Simulation summary

Within r2SCAN+rVV10, PtSiS (Pbca, #61) is found to have a LTC in the direction of easiest heat flow at 300 K from the phonon Boltzmann equation at the r2SCAN level of 41.59 W/mK.
ZnGa4ON4 (R3m) (temperature: 300, grain: 20) was studied in r2SCAN meta-GGA, where its LTC in the direction of easiest heat flow at 300 K from the phonon Boltzmann equation at the r2SCAN level equals 83.72 W/mK, its κ$_L$ (avg., isotopically pure, 300 K, r2SCAN-BTE) equals 79.39 W/mK, its fractional four-phonon contribution to the inverse lifetime of heat-carrying phonons at 300 K from Boltzmann transport theory at the r2SCAN level equals 6.0 %, its phonon mean free path at 50% cumulative lattice thermal conductivity at 300 K (BTE, r2SCAN) equals 214.1 nm, its κ$_L$ along a at 300 K (BTE, r2SCAN) equals 83.72 W/mK and its b-axis lattice thermal conductivity at 300 K from the Boltzmann transport equation with r2SCAN equals 83.72 W/mK.
Within r2SCAN meta-GGA, MgHg3As16 (P-1) is found to have a LTC in the direction of easiest heat flow at 300 K from the phonon Boltzmann equation at the r2SCAN level of 0.63 W/mK.
Within r2SCAN+rVV10, ordered Sn$_{0.375}$Ge$_{0.5}$Si$_{0.125}$ (P-43m, #215) (temperature: 300) is found to have a LTC in the direction of easiest heat flow at 300 K from the phonon Boltzmann equation at the r2SCAN level of 26.42 W/mK, a κ$_L$ (avg., isotopically pure, 300 K, r2SCAN-BTE) of 28.94 W/mK, a fractional four-phonon contribution to the inverse lifetime of heat-carrying phonons at 300 K from Boltzmann transport theory at the r2SCAN level of 11.3 %, a phonon mean free path at 50% cumulative lattice thermal conductivity at 300 K (BTE, r2SCAN) of 359.6 nm, a κ$_L$ along a at 300 K (BTE, r2SCAN) of 26.42 W/mK and a b-axis lattice thermal conductivity at 300 K from the Boltzmann transport equation with r2SCAN of 26.42 W/mK.
Ba$_2$SbBr (Fd-3m, #227) (temperature: 300) was studied in r2SCAN+rVV10, where its LTC in the direction of easiest heat flow at 300 K from the phonon Boltzmann equation at the r2SCAN level equals 0.99 W/mK, its κ$_L$ (avg., isotopically pure, 300 K, r2SCAN-BTE) equals 0.99 W/mK, its fractional four-phonon contribution to the inverse lifetime of heat-carrying phonons at 300 K from Boltzmann transport theory at the r2SCAN level equals 13.0 %, its phonon mean free path at 50% cumulative lattice thermal conductivity at 300 K (BTE, r2SCAN) equals 21.7 nm, its κ$_L$ along a at 300 K (BTE, r2SCAN) equals 0.99 W/mK and its b-axis lattice thermal conductivity at 300 K from the Boltzmann transport equation with r2SCAN equals 0.99 W/mK.
ordered ZnGe$_{0.5}$Si$_{0.5}$P$_2$ (I-4, #82) was studied in r2SCAN meta-GGA, where its LTC in the direction of easiest heat flow at 300 K from the phonon Boltzmann equation at the r2SCAN level equals 31.26 W/mK.
Within r2SCAN meta-GGA, ordered Cd$_{0.5}$Zn$_{0.5}$Sb (Pca2$_1$, #29) is found to have a LTC in the direction of easiest heat flow at 300 K from the phonon Boltzmann equation at the r2SCAN level of 1.53 W/mK, a κ$_L$ (avg., isotopically pure, 300 K, r2SCAN-BTE) of 1.43 W/mK, a fractional four-phonon contribution to the inverse lifetime of heat-carrying phonons at 300 K from Boltzmann transport theory at the r2SCAN level of 12.1 %, a phonon mean free path at 50% cumulative lattice thermal conductivity at 300 K (BTE, r2SCAN) of 87.1 nm, a κ$_L$ along a at 300 K (BTE, r2SCAN) of 1.53 W/mK and a b-axis lattice thermal conductivity at 300 K from the Boltzmann transport equation with r2SCAN of 1.46 W/mK.
Ga$_4$Si$_3$O$_{12}$ (I-42d, #122) (temperature: 300) was studied in r2SCAN meta-GGA, where its LTC in the direction of easiest heat flow at 300 K from the phonon Boltzmann equation at the r2SCAN level equals 10.70 W/mK, its κ$_L$ (avg., isotopically pure, 300 K, r2SCAN-BTE) equals 9.85 W/mK, its fractional four-phonon contribution to the inverse lifetime of heat-carrying phonons at 300 K from Boltzmann transport theory at the r2SCAN level equals 2.6 %, its phonon mean free path at 50% cumulative lattice thermal conductivity at 300 K (BTE, r2SCAN) equals 83.2 nm, its κ$_L$ along a at 300 K (BTE, r2SCAN) equals 10.70 W/mK and its b-axis lattice thermal conductivity at 300 K from the Boltzmann transport equation with r2SCAN equals 10.70 W/mK.